isolated Fe adatom on H-covered Si(111) (H bound 1:1 to the top-layer Si atoms) / r2SCAN+rVV10 (remark: the adatom is metastable, as it's lower once it enters or rearranges the surface; it lies within the top layers, so is no ordinary adatom) / adatom–Si bond length (shortest) at the most stable site 2.28 Å / elevation above the unadsorbed surface's outermost atom at the energetically lowest site -1.83 Å / magnitude of the Hirshfeld atomic spin population N↑ − N↓ of the adatom at the minimum-energy site 1.79 Bohr magnetons